amorphous InGaZnO4 (cooled at 270 K/ps), O atom (bonded to 2 In and 2 Ga at 1.89 to 2.45 Å), defect-free, quenched sample 4
functional: HSE06 on r2SCAN geometries
remark: such values missed their lab check; a learned potential made the glass
nuclear quadrupole coupling constant C_Q of ¹⁷O: 5.37 MHz